When the (101) facet of tetragonal Cu4RuY5 (space group P4/mmm) (film 10.0 angstroms in thickness) is calculated with DFT-PBEsol (remark: doubtful), the D(E) averaged from about 0.2 eV below to about 0.2 eV above E_F is 0.827 states/eV per atom.

We ran HSE03 on the (010) facet of monoclinic Al2GaCa2 (space group C2/m) (film 4.5 angstroms in thickness) and found that its D(E) averaged from about 0.2 eV below to about 0.2 eV above E_F is 0.462 states/eV per atom.

We ran rMS-RPBEl on the (100) facet of monoclinic Ga2In2Mg7 (space group C2/m) (film 6.8 angstroms in thickness) and found that its D(E) averaged from about 0.2 eV below to about 0.2 eV above E_F is 0.443 states/eV per atom.

When the (10-11) facet of rhombohedral Y2La3 (space group R-3m) (film 9.3 angstroms in thickness) is calculated with DFT-HSE06, the D(E) averaged from about 0.2 eV below to about 0.2 eV above E_F is 1.292 states/eV per atom.

When monoclinic BiGa2In6 (space group C2/m) is calculated with DFT-r2SCAN (remark: doubtful), the D(E) averaged from about 0.2 eV below to about 0.2 eV above E_F is 0.414 states/eV per atom.

We ran optB88-vdW on the (100) facet of tetragonal Pd2Y3 (space group P4/mbm) (film 15.4 angstroms in thickness) and found that its D(E) averaged from about 0.2 eV below to about 0.2 eV above E_F is 1.014 states/eV per atom.

We ran DFT (LDA) on the (101) facet of tetragonal In5Zr4Sc (space group P4/mmm) (film 9.3 angstroms in thickness) and found that its D(E) averaged from about 0.2 eV below to about 0.2 eV above E_F is 0.922 states/eV per atom.

We ran DFT-HSE06 on the (100) facet of tetragonal Zn3Ni4Ge (space group I4/mmm) (film 3.8 angstroms in thickness) (remark: doubtful) and found that its D(E) averaged from about 0.2 eV below to about 0.2 eV above E_F is 0.373 states/eV per atom.